DFT results

Compound  Symmetry  System  Functional  Remark  Result
amorphous gallium-zinc oxide (1:1 Ga:Zn)  -  Ga atom (with a share of the trapped electrons; neighbours O at 1.87, 1.93 and 1.95 Å; nearest metal Ga at 2.49 Å; 1.63 Å from the defect) at an O vacancy (charge 0; the missing O was bonded to 2 Ga and 2 Zn; nearest metals Ga at 1.2 Å, Ga at 1.6 Å, Zn at 2.4 Å, Zn at 2.4 Å and Zn at 3.4 Å)  LAK ΔSCF on r2SCAN geometries  not checked against measurements; a learned potential made the glass  Ga 2p chemical shift in binding energy, referenced to the average of all Ga sites in the defect-free film -0.24 eV
amorphous In-Ga-Zn-O (In:Ga:Zn = 1:4:1)  -  Ga atom (neighbours O at 1.85, 1.95, 1.97 and 2.22 Å; H at 1.57 Å; nearest metal Ga at 3.10 Å; 1.57 Å from the defect) at interstitial H (charge -1; as H on metal; nearest metals Ga at 1.6 Å, Zn at 2.4 Å, Ga at 2.8 Å, Zn at 2.9 Å and Ga at 3.0 Å)  LAK ΔSCF on r2SCAN geometries  not checked against measurements; a learned potential made the glass; usually not the lowest form at this charge; without the cell's charged background, about 0.2 eV higher per unit of positive charge  Ga 2p chemical shift in binding energy, referenced to the average of all Ga sites in the defect-free film -0.30 eV
Al₂O₃-on-GaN heterostructure with (0001) substrate orientation  -  Ga atom (bonded to 3 N at 1.99 to 2.05 Å; 1.8 Å from the defect's centre; 0.6 Å into the GaN from the interface at the Ga face (0001) of GaN) at an O vacancy (charge 0; 1.1 Å into the amorphous Al2O3 from the interface at the Ga face (0001) of GaN) in a stack  PBEsol ΔSCF on HSE06 geometries  atoms' shifts narrowly missed their lab check; one small model of the interface; the glass has partly ordered  Ga 2p binding energy shift referenced to the average in the interior of defect-free GaN -0.16 eV; Ga 2p initial-state shift with respect to the average binding energy in the interior of the GaN without the defect 0.06 eV; core-hole screening term in the gallium 2p photoemission shift from the mean line inside the GaN before the defect is introduced -0.22 eV
amorphous In-Ga-Zn oxide (In:Ga:Zn = 1:2:1)  -  Ga atom (neighbours O at 1.91, 1.92, 1.94 and 2.02 Å; H at 1.60 Å; nearest metal Ga at 2.93 Å; 1.6 Å from the defect) at an O vacancy holding one H (charge -1; as H on metal; the missing O was bonded to 1 In and 2 Ga; nearest metals Ga at 1.7 Å, Ga at 2.1 Å, Ga at 2.5 Å, In at 3.2 Å and In at 3.4 Å)  r2SCAN ΔSCF  not checked against measurements; a learned potential made the glass; metals trap two of the electrons, and in HSE06 such forms are almost never as stable as charge +1; includes a lasting rearrangement of the glass; without the cell's charged background, about 0.2 eV higher per unit of positive charge  Ga 2p chemical shift in binding energy, referenced to the average of all Ga sites in the defect-free film -0.40 eV
amorphous In-Ga-Zn-O (In:Ga:Zn = 2:1:1)  -  Ga atom (neighbours O at 1.82, 1.82 and 1.94 Å; H at 1.63 Å; nearest metal In at 3.10 Å; 1.63 Å from the defect) at an O vacancy holding one H (charge +1; as H on metal; the missing O was bonded to 1 In and 2 Ga; nearest metals Ga at 1.7 Å, Ga at 2.2 Å, In at 2.3 Å, In at 3.0 Å and Zn at 3.4 Å)  HSE06 ΔSCF on r2SCAN geometries  not checked against measurements; a learned potential made the glass; without the cell's charged background, about 0.2 eV higher per unit of positive charge  Ga 2p chemical shift in binding energy, referenced to the average of all Ga sites in the defect-free film -0.05 eV
amorphous Ga-Zn oxide (Ga:Zn = 2:1)  -  Ga atom (neighbours O at 1.90, 1.98, 2.00 and 2.04 Å; H at 1.57 Å; nearest metal Ga at 2.89 Å; 1.57 Å from the defect) at interstitial H (charge -1; as H on metal; nearest metals Ga at 1.6 Å, Ga at 2.5 Å, Ga at 2.9 Å, Ga at 3.0 Å and Ga at 3.2 Å)  HSE06 ΔSCF on r2SCAN geometries  not checked against measurements; a learned potential made the glass; usually not the lowest form at this charge; without the cell's charged background, about 0.2 eV higher per unit of positive charge  Ga 2p chemical shift in binding energy, referenced to the average of all Ga sites in the defect-free film -0.28 eV
amorphous gallium-zinc oxide (5:1 Ga:Zn)  -  Ga atom (with a share of the trapped electrons; neighbours O at 1.87, 1.89 and 1.91 Å; nearest metal Ga at 2.42 Å; 1.61 Å from the defect) at an O vacancy holding one H (charge -1; as H on metal; the missing O was bonded to 2 Ga and 1 Zn; nearest metals Ga at 1.6 Å, Ga at 1.6 Å, Zn at 2.3 Å, Ga at 2.9 Å and Ga at 3.1 Å)  LAK ΔSCF on r2SCAN geometries  not checked against measurements; a learned potential made the glass; metals trap two of the electrons; without the cell's charged background, about 0.2 eV higher per unit of positive charge  Ga 2p chemical shift in binding energy, referenced to the average of all Ga sites in the defect-free film -0.68 eV
glassy Ga₂O₃  -  Ga atom (with a share of the trapped electrons; neighbours O at 1.90, 1.91, 1.93 and 2.21 Å; nearest metal Ga at 2.48 Å; 1.76 Å from the defect) at an O vacancy with one H 2.6 Å away (charge -1; as H on metal; the missing O was bonded to 4 Ga; the metals nearest to the vacant site are Ga at 1.5 Å, Ga at 1.8 Å, Ga at 2.3 Å, Ga at 2.3 Å and Ga at 3.3 Å)  r2SCAN ΔSCF  not checked against measurements; a learned potential made the glass; metals trap two of the electrons; without the cell's charged background, about 0.2 eV higher per unit of positive charge  Ga 2p chemical shift in binding energy, referenced to the average of all Ga sites in the defect-free film -0.66 eV
amorphous SiO2 on amorphous InGaZnO4  -  Ga atom (bonded to 5 O at 1.80 to 2.19 Å; 4.1 Å from the defect's centre; 0.9 Å into the amorphous InGaZnO4 from the interface) at C on O's site with added H (charge +7; 4.5 Å into the amorphous InGaZnO4 from the interface) in a stack  HSE06 ΔSCF  atoms' shifts narrowly missed their lab check; one small model of the interface; includes a wider rearrangement of the stack; an unsure alignment; atoms move off their sites  ΔBE (Ga 2p, same atom, with defect minus without) 1.54 eV
amorphous gallium-zinc oxide (1:5 Ga:Zn)  -  Ga atom (with a share of the trapped electrons; neighbours O at 1.86, 1.90 and 1.92 Å; nearest metal Ga at 2.55 Å; 1.46 Å from the defect) at an O vacancy (charge 0; the missing O was bonded to 2 Ga and 1 Zn; nearest metals Ga at 1.5 Å, Ga at 1.5 Å, Zn at 2.1 Å, Zn at 3.0 Å and Zn at 3.4 Å)  r2SCAN ΔSCF  not checked against measurements; a learned potential made the glass  Ga 2p chemical shift in binding energy, referenced to the average of all Ga sites in the defect-free film -0.12 eV
amorphous In-Ga-Zn-O (In:Ga:Zn = 3:1:1)  -  random atom, no defects  LAK ΔSCF on r2SCAN geometries  not checked against measurements; a learned potential made the glass  avg. ΔBE(Ga 2p) (16 sites, vs. mean Ga BE of the defect-free film) -0.03 eV; E_b(Ga 2p, lowest of 16 sites) − E_b(Ga 2p, defect-free film mean) -0.38 eV; maximum ΔE_B(Ga 2p) over 16 sites, referenced to the mean for Ga in the defect-free film 0.53 eV; Ga 2p XPS BE shift variability between sites (1 SD, n = 16) 0.25 eV; Ga 2p BE shift vs. the defect-free film's Ga mean (average of the 10 sites with 4 O as bonded neighbors) 0.00 eV; Ga 2p BE shift vs. the defect-free film's Ga mean (average of the 6 sites with 5 O as bonded neighbors) -0.07 eV
amorphous In-Ga-Zn-O (In:Ga:Zn = 1:3:6)  -  Ga atom (neighbours O at 1.80, 1.80 and 1.80 Å; H at 1.68 Å; nearest metal Ga at 3.03 Å; 1.68 Å from the defect) at an O vacancy holding one H (charge +1; as H on metal; the missing O was bonded to 2 Ga and 1 Zn; nearest metals Ga at 1.8 Å, Ga at 1.8 Å, Zn at 2.6 Å, Zn at 3.2 Å and Ga at 3.4 Å)  r2SCAN ΔSCF  not checked against measurements; a learned potential made the glass; without the cell's charged background, about 0.2 eV higher per unit of positive charge  Ga 2p chemical shift in binding energy, referenced to the average of all Ga sites in the defect-free film 0.14 eV
amorphous indium-gallium oxide (2:1 In:Ga)  -  Ga atom (neighbours O at 1.86, 1.90, 1.94, 2.07 and 2.08 Å; nearest metal Ga at 3.15 Å), defect-free, melt-quenched sample 4  r2SCAN ΔSCF  not checked against measurements; a learned potential made the glass  Ga 2p chemical shift in binding energy, referenced to the average of all Ga sites in the defect-free film 0.44 eV
slab of GaN with SiO₂-covered polar faces  -  Ga atom (bonded to 1 F at 1.78 Å and 3 N at 1.93 to 1.95 Å; bonded to the added F; 0.8 Å into the GaN from the interface at the Ga face (0001) of GaN) at a Ga dangling bond (backed by three N) with added F (charge 0; at the interface at the Ga face (0001) of GaN) in a stack  PBEsol ΔSCF on HSE06 geometries  atoms' shifts narrowly missed their lab check; one small model of the interface  ΔBE (Ga 2p, same atom, with defect minus without) 0.39 eV; initial-state component of the Ga 2p CLS vs. the same atom in the defect-free cell 0.06 eV; screening part of the defect-induced Ga 2p core-level shift (same atom, with vs. without the defect) 0.33 eV
Si3N4 on the polar faces of Al0.25Ga0.75N  -  Ga atom (bonded to 1 H at 1.55 Å and 3 N at 1.98 to 1.99 Å; bonded to the added H; 0.7 Å into the Al0.25Ga0.75N from the interface at the metal face (0001) of Al0.25Ga0.75N) at interstitial H (charge -1; 0.9 Å into the amorphous Si3N4 from the interface at the metal face (0001) of Al0.25Ga0.75N) in a stack  PBEsol ΔSCF on HSE06 geometries  atoms' shifts narrowly missed their lab check; one small model of the interface; a bond of the stack has broken  Ga 2p binding energy shift referenced to the average in the interior of defect-free Al₀.₂₅Ga₀.₇₅N -0.75 eV; Ga 2p initial-state shift with respect to the average binding energy in the interior of the Al₀.₂₅Ga₀.₇₅N without the defect -0.69 eV; core-hole screening term in the gallium 2p photoemission shift from the mean line inside the Al₀.₂₅Ga₀.₇₅N before the defect is introduced -0.06 eV
amorphous In-Ga-Zn-O (In:Ga:Zn = 1:1:2)  -  Ga atom (neighbours O at 1.79, 1.85, 1.86 and 1.90 Å; nearest metal In at 2.99 Å; 2.53 Å from the defect) at interstitial H (charge +1; as a hydroxyl; nearest metals Ga at 2.5 Å, In at 2.7 Å, Zn at 2.7 Å, Zn at 2.7 Å and Zn at 2.9 Å)  LAK ΔSCF on r2SCAN geometries  not checked against measurements; a learned potential made the glass; without the cell's charged background, about 0.2 eV higher per unit of positive charge  Ga 2p chemical shift in binding energy, referenced to the average of all Ga sites in the defect-free film 0.41 eV
amorphous In-Ga-Zn-O (In:Ga:Zn = 3:2:1)  -  Ga atom (neighbours O at 1.87, 1.87 and 1.95 Å; H at 1.61 and 2.00 Å; nearest metal Zn at 3.17 Å; 1.61 Å from the defect) at an O vacancy holding two H (charge 0; as two H on metals; the missing O was bonded to 1 In, 1 Ga and 1 Zn; nearest metals Ga at 1.8 Å, Zn at 1.9 Å, In at 2.2 Å, Ga at 3.2 Å and Ga at 3.5 Å)  r2SCAN ΔSCF  not checked against measurements; a learned potential made the glass  Ga 2p chemical shift in binding energy, referenced to the average of all Ga sites in the defect-free film -0.14 eV
zinc-blende GaAs  F-43m  S–Ga complex (S_As–Ga_As), charge -1, atom: Ga with 4 Ga at 2.35 to 2.37 Å, part of the defect  HSE06 ΔSCF on r2SCAN geometries  such values missed their lab check, which had only other elements; one k-point can split like atoms by about 0.3 eV  Ga 2p XPS chemical shift relative to the defect-free host -2.03 eV
a-HfO₂ on a-InGaZn₄O₇  -  Ga atom (bonded to 4 O at 1.83 to 1.94 Å; 2.8 Å from the defect's centre; 4.4 Å into the amorphous InGaZn4O7 from the interface) at an O vacancy (charge +2; 2.7 Å into the amorphous InGaZn4O7 from the interface) in a stack  HSE06 ΔSCF  atoms' shifts narrowly missed their lab check; one small model of the interface; includes a wider rearrangement of the stack  ΔBE (Ga 2p, same atom, with defect minus without) 0.29 eV
zinc-blende GaP  -  H–O complex (Hᵢ–O_P), charge +2, atom: Ga with 1 O at 2.06 Å and 3 P at 2.32 to 2.38 Å, 2.1 Å from the defect  r2SCAN ΔSCF  such values missed their lab check, which had only other elements; one k-point can split like atoms by about 0.3 eV  Ga 2p XPS chemical shift relative to the defect-free host 1.00 eV; Ga 2p initial-state CLS vs. defect-free bulk 0.80 eV; ΔE_B(Ga 2p) due to final-state effects (vs. the pristine host) 0.20 eV
amorphous In-Ga-Zn-O (In:Ga:Zn = 2:1:2)  -  nearest metal to an H on metal at an O vacancy holding one H (charge -1; with two electrons trapped on metals)  HSE06 ΔSCF on r2SCAN geometries  not checked against measurements; a learned potential made the glass; without the cell's charged background, about 0.2 eV higher per unit of positive charge; most sites may ionize in a larger cell; some sites include a lasting rearrangement of the glass; most sites are probably less stable than at charge +1  mean Ga 2p core-level binding-energy shift over 7 Ga sites (relative to the Ga mean in the defect-free film) 0.01 eV; min. ΔBE(Ga 2p) (7 Ga sites, vs. mean Ga BE of the defect-free film) -0.29 eV; XPS binding-energy shift of Ga 2p from the gallium average in the defect-free film (highest value among 7 sites where the probed atom is Ga) 0.25 eV; Ga 2p XPS binding energy shift from the gallium average of the defect-free film, mean of the 4 sites coordinated to 3 O and 1 H 0.03 eV; Ga 2p XPS binding energy shift from the gallium average of the defect-free film, mean of the 3 sites coordinated to 4 O and 1 H -0.02 eV
amorphous InGaZnO4 (cooled at 3 K/ps)  -  Ga atom (neighbours O at 1.81, 1.84, 1.85 and 1.91 Å; nearest metal In at 3.10 Å; 2.43 Å from the defect) at interstitial H (charge +1; as a hydroxyl; nearest metals Ga at 2.4 Å, Zn at 2.5 Å, In at 2.9 Å, Zn at 3.0 Å and Ga at 3.3 Å)  HSE06 ΔSCF on r2SCAN geometries  not checked against measurements; a learned potential made the glass; without the cell's charged background, about 0.2 eV higher per unit of positive charge  Ga 2p chemical shift in binding energy, referenced to the average of all Ga sites in the defect-free film 0.53 eV
coherent epitaxial film of Al₀.₂₅Ga₀.₇₅N on the (0001) surface of GaN  -  Ga atom (bonded to 3 N at 1.86 to 1.87 Å; 2.4 Å from the defect's centre; 3.4 Å into the GaN from the interface at the Ga face (0001) of GaN) at an N vacancy (charge +3; 4.2 Å into the GaN from the interface at the Ga face (0001) of GaN) in a stack  PBEsol ΔSCF on HSE06 geometries  atoms' shifts narrowly missed their lab check; one small model of the interface; the alloy is an ordered stand-in; a final state kept from drawing electrons into an empty level  Ga 2p binding energy shift referenced to the average in the interior of defect-free GaN 1.72 eV; Ga 2p initial-state shift with respect to the average binding energy in the interior of the GaN without the defect 1.95 eV; core-hole screening term in the gallium 2p photoemission shift from the mean line inside the GaN before the defect is introduced -0.23 eV
SiO2 on the polar faces of Al0.25Ga0.75N  -  Ga atom (bonded to 3 N at 2.01 to 2.03 Å; 0.0 Å from the defect's centre; 0.5 Å into the Al0.25Ga0.75N from the interface at the metal face (0001) of Al0.25Ga0.75N) at a Ga dangling bond (backed by three N) (charge 0; spin moment 1 μB; 0.5 Å into the Al0.25Ga0.75N from the interface at the metal face (0001) of Al0.25Ga0.75N) in a stack  PBEsol ΔSCF on HSE06 geometries  atoms' shifts narrowly missed their lab check; one small model of the interface; the mean of any spin-split line  ΔBE (Ga 2p, same atom, with defect minus without) 0.09 eV
amorphous In-Ga-Zn-O (In:Ga:Zn = 2:3:1)  -  Ga atom (with a share of the trapped electrons; neighbours O at 1.82, 1.88 and 1.94 Å; nearest metal Zn at 2.45 Å; 1.28 Å from the defect) at an O vacancy (charge 0; the missing O was bonded to 1 In, 1 Ga and 2 Zn; nearest metals Ga at 1.3 Å, Zn at 1.8 Å, Zn at 1.9 Å, In at 2.4 Å and In at 3.3 Å)  HSE06 ΔSCF on r2SCAN geometries  not checked against measurements; a learned potential made the glass  Ga 2p chemical shift in binding energy, referenced to the average of all Ga sites in the defect-free film -0.26 eV
amorphous In-Ga-Zn oxide (In:Ga:Zn = 1:3:2)  -  Ga atom (neighbours O at 1.86, 1.88 and 1.92 Å; H at 1.57 Å; nearest metal Zn at 2.85 Å; 1.57 Å from the defect) at an O vacancy holding two H (charge 0; as two H on metals; the missing O was bonded to 2 Ga and 2 Zn; nearest metals Zn at 1.9 Å, Ga at 2.0 Å, Ga at 2.1 Å, Zn at 2.4 Å and Zn at 3.4 Å)  HSE06 ΔSCF on r2SCAN geometries  not checked against measurements; a learned potential made the glass  Ga 2p chemical shift in binding energy, referenced to the average of all Ga sites in the defect-free film 0.19 eV
Al₂O₃-on-In₀.₅Ga₀.₅As heterostructure with (110) substrate orientation  -  Ga atom (bonded to 1 F at 2.02 Å and 3 As at 2.43 to 2.50 Å; bonded to the added F; 1.4 Å into the In0.5Ga0.5As from the interface) at a Ga dangling bond (backed by three As) with added F (charge 0; 0.6 Å into the In0.5Ga0.5As from the interface) in a stack  r2SCAN ΔSCF on HSE06 geometries  atoms' shifts narrowly missed their lab check; one small model of the interface; the alloy is an ordered stand-in  ΔBE (Ga 2p, same atom, with defect minus without) 0.81 eV
amorphous gallium-zinc oxide (1:2 Ga:Zn)  -  Ga atom (with a share of the trapped electrons; neighbours O at 1.94, 1.94 and 2.02 Å; nearest metal Zn at 2.43 Å; 1.6 Å from the defect) at an O vacancy holding one H (charge -1; as H on metal; the missing O was bonded to 1 Ga and 2 Zn; nearest metals Zn at 1.5 Å, Ga at 1.6 Å, Zn at 1.9 Å, Ga at 3.2 Å and Zn at 3.2 Å)  LAK ΔSCF on r2SCAN geometries  not checked against measurements; a learned potential made the glass; metals trap two of the electrons, and in HSE06 such forms are almost never as stable as charge +1; without the cell's charged background, about 0.2 eV higher per unit of positive charge  Ga 2p chemical shift in binding energy, referenced to the average of all Ga sites in the defect-free film -0.58 eV
non-crystalline Al₂O₃ on the (-201) plane of beta-phase Ga₂O₃  -  Ga atom (bonded to 3 O at 1.93 to 2.13 Å; 1.5 Å from the defect's centre; 3.8 Å into the β-Ga2O3 from the interface) at an O vacancy (charge 0; 3.1 Å into the β-Ga2O3 from the interface) in a stack  PBEsol ΔSCF on HSE06 geometries  atoms' shifts narrowly missed their lab check; one small model of the interface; the glass has partly ordered  ΔE_B(Ga 2p) relative to the mean line in defect-free β-Ga₂O₃ -0.87 eV; initial-state part of the Ga 2p shift (relative to the mean line inside the β-Ga2O3 without the defect) -0.01 eV; final-state (screening) part of the Ga 2p shift (relative to the mean line inside the β-Ga2O3 without the defect) -0.86 eV
Al2O3 on Ga-terminated GaAs(001)  -  Ga atom (bonded to 1 O at 2.08 Å and 2 As at 2.62 to 2.66 Å; 0.0 Å from the defect's centre; 0.1 Å into the GaAs from the interface) at a Ga dangling bond (backed by two As and one O) (charge -1; 0.1 Å into the GaAs from the interface) in a stack  HSE06 ΔSCF  atoms' shifts narrowly missed their lab check; one small model of the interface  Ga 2p binding energy shift referenced to the average in the interior of defect-free GaAs -1.08 eV
amorphous In-Ga-Zn-O (In:Ga:Zn = 2:1:3)  -  Ga atom (with a share of the trapped electrons; neighbours O at 1.87, 1.88 and 1.92 Å; nearest metal Zn at 2.39 Å; 3.56 Å from the defect) at an O vacancy holding one H (charge -1; as H on metal; the missing O was bonded to 1 In and 3 Zn; nearest metals Zn at 2.0 Å, Zn at 2.2 Å, In at 2.2 Å, Zn at 2.4 Å and Zn at 3.2 Å)  LAK ΔSCF on r2SCAN geometries  not checked against measurements; a learned potential made the glass; it may ionize in a larger cell; metals trap two of the electrons, and in HSE06 such forms are almost never as stable as charge +1; without the cell's charged background, about 0.2 eV higher per unit of positive charge  Ga 2p chemical shift in binding energy, referenced to the average of all Ga sites in the defect-free film -0.74 eV
a-Al₂O₃ on a-InGaZnO₄  -  Ga atom (bonded to 6 O at 1.88 to 2.11 Å; bonded to the added O; 5.4 Å into the amorphous InGaZnO4 from the interface) at interstitial O (charge -2; 6.4 Å into the amorphous InGaZnO4 from the interface) in a stack  PBEsol ΔSCF on HSE06 geometries  atoms' shifts narrowly missed their lab check; one small model of the interface; includes a wider rearrangement of the stack  Ga 2p chemical shift from the average binding energy in the bulk-like region of the amorphous InGaZnO₄ in the absence of the defect -0.82 eV; ΔE_init(Ga 2p) relative to the mean binding energy inside defect-free a-InGaZnO₄ -0.88 eV; final-state relaxation component of the gallium 2p photoemission shift from the average line inside the amorphous InGaZnO₄ before the defect is introduced 0.06 eV